Calculated properties

According to RPBE//rev-vdW-DF2, CO₂(ads) → CO(ads) + O(ads) on the Mo(111) surface has an activation energy from the adsorbed reactant of 0.92 eV and an ETS relative to the gas-phase reactant of -0.37 eV.
At the r²SCAN on HSE06 geometries level, the nitrogen–vacancy complex (N(O)–V(Mg)) in periclase (MgO) (charge -2, spin 1/2, about C4v symmetry, nucleus: O with 6 Mg at 2.09 to 2.18 Å, 2.96 Å from the atom with the most spin, mean of 4 alike) shows a ¹⁷O CQ of -0.11 MHz and a Voronoi spin population of the atom of 0.015 electrons.
According to HSE, cobalt hopping between interstitial positions in HfZrO₄ in Pc (an ordered alloy, path: the lowest for long-range travel along one line, charge 0) (remark: a rival form or path lies close; the supercell may bias an open shell's anisotropy; not checked against measurements) has a strain derivative of the migration barrier for biaxial strain in the (001) plane (tensile positive) of -117 meV/% and a strain sensitivity of the diffusion (migration) barrier, ∂Em/∂ε, uniaxial stress along [100], tension positive of -52 meV/%.
According to r²SCAN, V_O defect in amorphous In-Ga oxide, In/Ga = 1/2 (180-atom supercell, sample 2, EF at the CBM, referenced to ½O₂) (remark: a learned potential made the glass; not checked against measurements; corrected for the glass's own relaxation) has a formation energy of the most favorable site in the +2 charge state of 2.44 eV.
According to unimolecular rate theory on ωB97M-V//PBE0-D3(BJ), gaseous AlHBr2 (partial pressure 10 Pa in 100 Pa of N₂) (remark: this method missed its lab check on main-group rates) has a log10 of the total first-order rate constant for one-step unimolecular decomposition, in s⁻¹, at 100 °C of -25.5, a log10 of the total first-order rate constant for one-step unimolecular decomposition, in s⁻¹, at 200 °C of -17.7, a log10 of the total first-order rate constant for one-step unimolecular decomposition, in s⁻¹, at 300 °C of -12.6, a log10 of the total first-order rate constant for one-step unimolecular decomposition, in s⁻¹, at 400 °C of -9.1 and a temperature where the summed rate of all one-step unimolecular decomposition channels equals 0.01 s⁻¹ of 790 °C.
At the harmonic transition-state theory on optB88-vdW//rev-vdW-DF2 level, the decomposition of adsorbed star-like C4 to adsorbed CCC and an adsorbed C atom over Si-terminated NiSi₂(111) (star-C4: three bare carbon atoms around a fourth) (remark: the same calculation in rev-vdW-DF2 missed its lab check on barriers; the surface itself rearranges; the barrier may be far too high, as the path may not begin at the reactant's lowest pose) shows a log10(k1/s⁻¹), forward step, T = 200 °C of 4.7, a log10(k1/s⁻¹), forward step, T = 300 °C of 6.4, a log10(k1/s⁻¹), forward step, T = 400 °C of 7.5 and a log10 of the reverse rate coefficient in s⁻¹ per surface site at 300 °C, for unit coverages of the reacting species of 0.0.
According to transition-state theory on HSE06-D3(BJ)//r²SCAN+rVV10, tricarbonyl(trimethylenemethane)ruthenium adsorbed on a full inhibitor layer of (3-aminopropyl)triethoxysilane (bound by APTES + H* → SiC7H18NO2* + C2H6O; 1.4 per nm²), less one molecule per cell, on amorphous SiO2 with 4.1 OH per nm² (1.45 nm² cell) (remark: not checked against measurements; one patch of a glass that a learned potential made; the slab has a lower form; with estimated vibrations) has an Arrhenius E_des for intact molecular desorption at 250 °C of 0.77 eV, a 150 °C rate constant for desorption as the intact molecule, as log10(k/s⁻¹) of 8.4, a 250 °C rate constant for desorption as the intact molecule, as log10(k/s⁻¹) of 10.2 and a 350 °C rate constant for desorption as the intact molecule, as log10(k/s⁻¹) of 11.3.
At the r²SCAN+rVV10//rev-vdW-DF2 level, the reaction HiPr-amd* → iPr-amd* + H* on Al/Co-terminated CoAl(110) (HiPr-amd: N,N'-diisopropylacetamidine, iPr-amd: N,N'-diisopropylacetamidinate) (remark: not checked against measurements; the program warned about an electronic state; the slab's lower magnetic state isn't used) shows an energy change of the surface reaction, each species adsorbed on its own of -0.68 eV.
At the rev-vdW-DF2//r²SCAN+rVV10 level, the etch step F2(g) → F (on a further Si) + F (on the site's neighbour Si and a further Si), with the surface's Si-Si parted (the first reaction of F2 near the C-Si back bond of (*Si)2CF2; once the site has reacted with 1 F2; C in place of the reacting Si atom) on F/Si(100)-(2×1) with F-Si-Si-F dimers (simulation cell of 1.18 nm²) (remark: not checked against measurements) shows an energy change on adsorption of the intact reactant (negative if bound) of -0.10 eV and an energy of reaction (infinitely separated reactants to product) of -5.94 eV.
According to r²SCAN+rVV10, a short-circuited SrRuO₃/BaTiO₃/SrRuO₃ (001) capacitor with a tetragonal P4mm film and RuO₂-terminated electrodes (17 cation-containing layers, BaO facing the electrodes, film at -3% equibiaxial strain, cubic SrRuO₃ perovskite strained into registry with it, atomically abrupt, monodomain) (remark: not checked against measurements; sensitive to the k-mesh; sensitive to spin; carriers spilled into the film in r2SCAN+rVV10, so barriers and fields reflect a pinned band edge, not the interface) has a displacement field D in the middle of the film of 40.9 μC/cm2.
At the RPBE//rev-vdW-DF2 level, *Mo(NH)F₆ → *MoF₆ + *NH on β-Mo₂N(001) (Mo/N-terminated) shows an activation energy from the adsorbed reactant of 0.97 eV.
At the HSE06 on r²SCAN+rVV10 geometries level, tetragonal (P42/nmc) HfO2 (stress-free) shows a calculated bandgap of 6.36 eV.